| Compound | Space group | Case | Theory | Remark | Result |
|---|---|---|---|---|---|
| Mn₃Ir | - | slab model of the (0001) surface, around 8 angstroms thick, outermost manganese swapped out for magnesium | LDA | - | DOS within ~0.2 eV of EF 1.009 states/eV per atom |
| GeBi₂Se₂Te₂ | R3m, #160 | - | r2SCAN+rVV10 | doubtful: it includes the strain energy of another functional's geometry | enthalpy of formation -0.23 eV atom⁻¹ |
| (101̄0) Ga₃Al₃As₂PSb₃ surface | P31m, #157 | film 6.3 angstroms in thickness | PBE+D3 | - | VBM depth below vacuum 4.95 eV |
| HgSe | I-4m2 | neutral Hg vacancy, under -0.75% of biaxial strain in the (001) plane, 32-atom cell, Se-rich | PET-MAD-S 1.6 (machine-learned potential) | - | defect formation enthalpy ΔHf 1.25 eV |
| titanium orthosilicate (TiSiO₄) | Cmmm, #65 | (010) face, film 6.2 angstroms in thickness | PBE+U | doubtful: it includes the strain energy of another functional's geometry | surface energy σ 0.85 J m-2 |
| B₃C₆PN₂ | P1, #1 | - | HSE06@PBE | - | computed largest energy gap near the Fermi level 2.801 eV; computed energy of the lowest unoccupied state relative to the highest occupied state 2.801 eV |
| MgCdZnO₃ | Cm, #8 | - | SevenNet-l3i5+D3(BJ) (machine-learned potential) | - | G_Hill 29.85 GPa; VRH-averaged elastic modulus E 82.47 GPa; ν (Hill average) 0.381 |
| (100) In₂TeS surface | Pmn2₁, #31 | film 8.5 angstroms in thickness | HSEsol | - | CBM depth below vacuum 4.10 eV |
| molybdenum disulfide (MoS₂) | - | Fe atom occupying a Mo lattice site in a sheet, on 1 of 12 sublattice sites | PBEsol | - | max. atomic spin moment ms 1.136 μB |
| Zr2AgCuSi4 | P-4m2 | - | PBEsol | doubtful | DOS within ~0.4 eV of EF 0.364 states/eV per atom |
| PdAu4Cu3Sn4 | C2/m | neutral Pd-on-Cu antisite (site 1 of 3), 36-atom cell, from the pure elements | r²SCAN | - | defect formation enthalpy ΔHf -0.76 eV |
| Ba3TaTi2O9 | P4/mmm | neutral O vacancy (site 2 of 4), 30-atom cell, from the pure elements | PBE | - | defect formation enthalpy ΔHf 5.86 eV |
| PdNiGe2 | Pmn21 | (100) surface, 5.3 Å film | PBEsol | - | DOS within ~0.2 eV of EF 0.442 states/eV per atom |
| manganese(II) oxide (MnO) | R3̄m, #166 | F atom occupying an O lattice site, +4.5% biaxial strain in the (0001) plane, 1/16 doping | r2SCAN+rVV10 | doubtful | net spin magnetization integrated over the cell 0.000 μB; max. atomic spin moment ms 4.225 μB |
| strontium digallide (SrGa₂) | P6/mmm, #191 | - | PBE | - | DOS within ~0.4 eV of EF 0.450 states/eV per atom |
| (101̄0) KMgSb surface | P6₃mc, #186 | film 4.2 angstroms in thickness | PBEsol | - | computed smallest valence-to-conduction band gap at the same k-point 1.508 eV |